Computed values

Crystal  Symmetry  Case  Method  Remark  Result  experiment
Sc2Ti5Ge2N10  P-3m1  (0001) surface plane  r²SCAN+rVV10  -  surface energy 0.25 J/m2  -
InGeS  P3m1  (01-12) surface plane  r²SCAN+rVV10  may be polar  surface energy 0.65 J/m2  -
Mg(NO3)2  Pa-3  -  HSE06 hybrid DFT  -  ΔE_f -0.87 eV per atom  formation enthalpy = -790.7 kJ/mol (298 K)
MgSnVO3F3  P2_1  -  HSE06 hybrid DFT  -  calculated min. direct gap 3.12 eV  -
ZnAlAsSe  P-3m1  -  HSE06 hybrid DFT  -  calculated min. direct gap 0.20 eV; calculated E_g^SOC 0.10 eV  -
Zr6TaN7  R-3  -  r2SCAN meta-GGA  -  crystallographic density D_x 8.30 g/cm3; ΔE vs. competing phases 64 meV atom⁻¹; atomization energy per atom 7.21 eV per atom; density of states at the Fermi level 0.33 per eV per atom  -
GaRuO4  P2_1/c  -  r2SCAN meta-GGA  -  compression modulus 225 GPa  -
Nb2CN  P6_3/mmc  (10-10) surface plane  r2SCAN meta-GGA  -  surface energy 2.02 J/m2  -
Sr5CaO6  C2/m  -  r2SCAN meta-GGA  -  EPC constant λ at an n-type doping level of 0.1 electrons/atom (r2SCAN) 0.27; Allen-Dynes logarithmic average frequency ω_ln for n-type doping of 0.1 carriers per atom, calculated with r2SCAN 28.0 meV; r2SCAN superconducting transition temperature from anisotropic theory with 0.1 added electrons per atom 0.0 K; superconducting critical temperature T_c with 0.1 added electrons per atom in r2SCAN 0.0 K  -
ZnBeS2  Cm  bands: hse06, direction: fastest, kelvin: 300, field: 100, length: 50  ensemble Monte Carlo (on r²SCAN's valleys corrected by HSE06)  -  electron drift mobility in the field direction from Monte Carlo simulation 200 cm² V⁻¹ s⁻¹  -
SrRh2Bi2  P4/nmm  -  r2SCAN meta-GGA  the magnetic order is undecided  magnetization M 0.00 μB per atom  -
Sc3Rh4Al  P4/mmm  -  r2SCAN meta-GGA  -  calculated band gap 0.00 eV  -
AlB2-type NbB2  P6/mmm  -  r2SCAN meta-GGA  -  mean atomic volume 9.2 Å³/atom  -
Mg2SiO4  P-3m1  -  Boltzmann equation in r²SCAN  -  fractional contribution of intermode tunnelling to κ_ph at room temperature from the phonon Boltzmann equation in r2SCAN 4.66 %; ratio of largest to smallest principal lattice thermal conductivity at room temperature from the phonon Boltzmann equation at the r²SCAN level 2.34; smallest eigenvalue of the κ_L tensor at room temperature (r2SCAN-BTE) 6.38 W/(m K); r2SCAN BTE mode-averaged phonon linewidth normalized by frequency at room temperature 1.32 %; average lattice thermal conductivity at room temperature from the Boltzmann transport equation with r2SCAN 9.23 W/(m K)  Mg2SiO4 (forsterite, Pnma): thermal conductivity = 5.573 W/(m K)
Cu3AsS3  R3c  temperature: 600, bands: hse06, carriers: electrons, doping: 19  strained cells' stresses (r²SCAN+rVV10)  -  longitudinal modulus M passed to AMSET 82 GPa  -
Tm2O3  R-3c  -  HSE06 hybrid DFT  -  ΔE_f -3.75 eV per atom  Tm2O3 (body-centred cubic): formation enthalpy = -3.915 eV/atom (298.15 K)
Ca3MgAl6O13  R3m  -  r2SCAN meta-GGA  -  magnetization M 0.00 μB per atom  -
TlMnO2  P-1  -  r2SCAN meta-GGA  -  magnetization M 0.00 μB per atom  -
Al7O3(PO4)5  C2  -  r2SCAN meta-GGA  -  low-frequency dielectric constant 4.7  -
Lu2ZrO5  Cmc2_1  -  r²SCAN0  -  clamped-ion dielectric permittivity ε(∞) 3.36; lowest optical phonon frequency ω_opt(Γ) 85 cm^-1; highest optical phonon frequency for q → 0 including the nonanalytic term 787 cm^-1  -
Zr6ReOs2  I4/mcm  (213) surface plane  r2SCAN meta-GGA  -  surface energy 1.97 J/m2  -
MgGa2SiP4  I-42m  -  r²SCAN+rVV10  -  ΔE_f -0.50 eV per atom  -
Na2MgSnS4  P2/m  -  an independent-particle absorption spectrum (r²SCAN+rVV10, shifted to HSE06's gap)  -  calculated absorption onset offset E_onset − E_g 0.45 eV; optical anisotropy Δn (589 nm) 0.218; n at 589 nm 2.51  -
Rb2BaPb2UO9  P-3c1  -  HSE06 hybrid DFT  -  magnetization M 0.00 μB per atom  -